formula, space group, theory, result
Ba2PdGa2, "C2/m, #12", r²SCAN, wavelength of the reflectance dip 420 nm; reflectance R(λ_dip) 41 %
Ni3Zn, "Pm-3m, #221", r²SCAN, 400–700 nm absorption cross section per volume of a sphere in water in the small-particle limit 19 μm²/μm³; 700–1350 nm absorption cross section per volume of a sphere in water in the small-particle limit 3.5 μm²/μm³
ordered Ba0.5Sr1.5Ir, "C2/m, #12", r2SCAN+rVV10, NN Ir–Ir separation 2.42 Å; shortest Sr–Ir bond length 2.97 Å; shortest Ba–Ir bond length 3.13 Å
Ac6OsO12, "R-3, #148", r2SCAN shifted to the HSE06 gap, calculated offset of the absorption onset above the band gap 0.08 eV; photon energy hν at the 10 per micron onset of direct absorption 1.61 eV; absorption coefficient at 589 nm from direct transitions 0.00 per μm; ideal solar cell efficiency for a 0.5 μm thick absorber with direct absorption only 12.2 %
Ra2Ag5AmS6, "C2/m, #12", r²SCAN, average Bader volume per Ag atom 20.1 Å³; average Bader volume per Ra atom 29.8 Å³; average Bader volume per Am atom 20.4 Å³; average Bader volume per S atom 26.5 Å³
Sr2Cr3As2O2, I4/mmm, r²SCAN, As NQCC (absolute value) 28.3 MHz; max. NQR freq. (As) 14.1 MHz; EFG Vzz (O) 5.46 ×10²¹ V/m²; O-site field-gradient asymmetry parameter 0.55; O NQCC (absolute value) 3.38 MHz; max. NQR freq. (O) 0.964 MHz
SrV2O6, "P-31m, #162", r2SCAN shifted to the HSE06 gap, long-wavelength limit of the optical refractive index n∞ 2.36; high-frequency dielectric constant 5.55; optical constant n at 589 nm 2.52; optical birefringence (λ → ∞) 0.219; 589 nm birefringence 0.296; V-number 9.8
Zr2V2GeSi, "P4mm, #99", r²SCAN, mean net atomic charge of Zr from Bader analysis 1.30 e; mean net atomic charge of V from Bader analysis 0.54 e; mean net atomic charge of Ge from Bader analysis -1.81 e; mean net atomic charge of Si from Bader analysis -1.87 e
RbLiSm2S4, "Cmcm, #63", r2SCAN+rVV10, volume per atom 25 Å³/atom
NbW2Mo3, "Imma, #74", r²SCAN, unscreened Drude plasma frequency ħω_p 7.27 eV; smallest principal Drude plasma energy ħω_p 7.16 eV; lowest bulk plasmon energy 10.82 eV; plasmonic quality factor −ε1/ε2 at 633 nm 0.05; percentage of solar radiation absorbed by an opaque slab 35 %; luminous transmittance T_lum for a 10 nm thin film 16 %
TlTaOBr2Cl2, "C2, #5", HSE06, calculated direct band gap 2.79 eV; calculated band gap with SOC 2.27 eV; calculated lowest direct bandgap including spin-orbit interaction 2.65 eV
Ra2TeSe2, "I4/mmm, #139", r2SCAN+rVV10, average Bader volume per Ra atom 32.1 Å³; average Bader volume per Te atom 44.5 Å³; average Bader volume per Se atom 36.7 Å³